According to GLLB-SC, ZnSe (under uniaxial strain of +2.4% in the [110] direction) has a harmonic mean of the directional hole effective masses of 0.274 m_0. Experiment gives unstrained ZnSe (zincblende, F-43m) a hole mass of 0.6 m_e (300 K).
At the GLLB-SC level, a sheet of Mo2S3Se (+2% biaxial strain in its plane) shows a harmonic mean of the directional hole effective masses of 2.176 m_0.
According to GLLB-SC, cubic K2PtBr6 (space group Fm-3m) (remark: doubtful) has a harmonic mean of the directional hole effective masses of 1.219 m_0.
At the PBE+D3(BJ) level, Ga<sub>3</sub>In<sub>5</sub>Te<sub>3</sub>Se<sub>5</sub> (space group Cm, No. 8) (under uniaxial strain of -3% in the [010] direction) shows a harmonic mean of the directional hole effective masses of 0.124 m_0, an elastic strain energy of 5.150 meV/atom and a uniaxial tensile stress (negative in compression) of -1.879 GPa.
According to PBEsol+D3(BJ)-ATM, TiZrO<sub>4</sub> (space group I-4m2, No. 119) ((001) biaxial strain, ε = +1%) has a harmonic mean of the directional hole effective masses of 2.319 m_0, an elastic strain energy of 2.121 meV/atom and an average in-plane stress (tensile positive) of 2.700 GPa.
At the PBE level, alpha-GaPO<sub>4</sub> (space group P3<sub>1</sub>21, No. 152) (under uniaxial strain of -1% in the [11-20] direction) (remark: doubtful) shows a harmonic mean of the directional hole effective masses of 7.321 m_0.
At the LDA level, BaSrZr2O6 (space group P4/mmm) (remark: doubtful) shows a harmonic mean of the directional hole effective masses of 1.185 m_0.
At the r²SCAN level, Hf<sub>2</sub>PbCaO<sub>6</sub> (space group P4/mmm, No. 123) (fixed CaPbTi<sub>2</sub>O<sub>6</sub> cell) (remark: doubtful) shows a harmonic mean of the directional hole effective masses of 1.584 m_0.
At the LDA level, AlIn<sub>2</sub>Sc<sub>2</sub>N<sub>5</sub> (space group Imm2, No. 44) (applied [100]–[010] shear of +6.75%) shows a harmonic mean of the directional hole effective masses of 0.442 m_0.
At the GLLB-SC level, Mg2CdHgTe4 (space group Cm) (-1% biaxial strain in the (010) plane) shows a harmonic mean of the directional hole effective masses of 0.413 m_0.
According to r²SCAN, Ga<sub>2</sub>MnO<sub>4</sub> (space group Fd-3m, No. 227) (remark: doubtful) has a harmonic mean of the directional hole effective masses of 3.515 m_0.
At the GLLB-SC level, SnGe<sub>3</sub>S<sub>4</sub> (space group Pm, No. 6) shows a harmonic mean of the directional hole effective masses of 0.508 m_0.
According to r²SCAN, Zr<sub>2</sub>CaPbO<sub>6</sub> (space group P4/mmm, No. 123) (remark: doubtful) has a harmonic mean of the directional hole effective masses of 1.802 m_0.
At the r²SCAN level, Zr<sub>2</sub>ScKO<sub>6</sub> (space group Amm2, No. 38) (fixed KScTi<sub>2</sub>O<sub>6</sub> cell) shows a harmonic mean of the directional hole effective masses of 1.586 m_0.
According to PBEsol, GaInZn<sub>3</sub>O<sub>6</sub> (space group R3m, No. 160) (at 3 gigapascals) has a harmonic mean of the directional hole effective masses of 0.929 m_0.
At the PBEsol level, Mo<sub>2</sub>GaLiO<sub>8</sub> (space group P-1, No. 2) (remark: doubtful: two programs disagree under PBEsol) shows a harmonic mean of the directional hole effective masses of 5.517 m_0.
According to LDA, YGaAl2N4 (space group P-42m) has a harmonic mean of the directional hole effective masses of 1.627 m_0.
According to PW91, AlGaO<sub>3</sub> (space group R32, No. 155) (remark: doubtful) has a harmonic mean of the directional hole effective masses of 1.524 m_0.
According to PBE, Re<sub>2</sub>AuNaO<sub>8</sub> (space group I-4, No. 82) (at 1.5 gigapascals) has a harmonic mean of the directional hole effective masses of 3.990 m_0.
At the PBE+D3(BJ) level, CdHgPCl (space group Pmm2) (-2.4% biaxial strain in the (010) plane) (remark: doubtful) shows a harmonic mean of the directional hole effective masses of 0.462 m_0.
At the GLLB-SC level, PbZnI4 (space group P3m1) shows a harmonic mean of the directional hole effective masses of 0.788 m_0.
According to PBE, a 2D sheet of ZnSnS<sub>2</sub> has a harmonic mean of the directional hole effective masses of 2.069 m_0.
At the PBE level, NbS2Cl2 (space group C2/m) (-3.6% uniaxial strain along [001], other dimensions held) shows a harmonic mean of the directional hole effective masses of 1.968 m_0.
At the PBEsol level, Al8C4S3O (space group R3m) (+1.5% biaxial strain in the (0001) plane, other dimensions held) (remark: doubtful) shows a harmonic mean of the directional hole effective masses of 0.455 m_0.
At the PBE+U level, BaCaTi2O6 (space group I-42m) (remark: doubtful) shows a harmonic mean of the directional hole effective masses of 1.364 m_0.
According to GLLB-SC, PbZrO3 (space group I4/mcm) has a harmonic mean of the directional hole effective masses of 0.878 m_0.
According to PBEsol, SnSc<sub>2</sub>SrO<sub>6</sub> (space group R32, No. 155) (remark: doubtful) has a harmonic mean of the directional hole effective masses of 1.535 m_0.
According to revPBE+D3(BJ), GeSiO<sub>4</sub> (space group Cmmm, No. 65) (under uniaxial strain of +1.6% in the [100] direction) has a harmonic mean of the directional hole effective masses of 1.339 m_0, an elastic strain energy of 3.119 meV/atom and a uniaxial tensile stress (negative in compression) of 7.241 GPa.
At the PBEsol level, TiO<sub>2</sub> (space group I4<sub>1</sub>/amd, No. 141) (fixed HfO<sub>2</sub> cell) shows a harmonic mean of the directional hole effective masses of 1.062 m_0. Experimentally, unstrained TiO2 (anatase, I41/amd) has a hole mass of 0.8 m_e.
At the PBEsol level, AlLiO<sub>2</sub> (space group P4<sub>1</sub>2<sub>1</sub>2, No. 92) (+1.6% biaxial strain in (001), no Poisson relaxation) shows a harmonic mean of the directional hole effective masses of 2.578 m_0, an elastic strain energy of 2.916 meV/atom and an average in-plane stress (tensile positive) of 3.179 GPa.
According to LDA, Al<sub>2</sub>Sc<sub>3</sub>N<sub>5</sub> (space group C2/m, No. 12) has a harmonic mean of the directional hole effective masses of 0.418 m_0.
According to PBEsol, GeSi<sub>2</sub>O<sub>6</sub> (space group C222, No. 21) (+1% [100] uniaxial strain, lateral dimensions fixed) (remark: doubtful) has a harmonic mean of the directional hole effective masses of 2.813 m_0.